Simulation summary

Crystal  Case  Method  Normal component of the O kinetic energy after 55.24 fs [eV]  Normal component of the O kinetic energy after 67.24 fs [eV]
aminated monoclinic HfO2 (001) carrying 3.8 μ-NH2 per nm² plus 3.8 μ-OH per nm²  recoil ejection of O from the surface, PKA: O with 2 O–Hf bonds to the surface, depth from topmost atom: 1.25 Å, E_PKA = 11.03 eV, direction: outward normal, cell: 1.06 nm², temperature: 0 K, one trajectory  r2SCAN molecular dynamics  1.37  1.16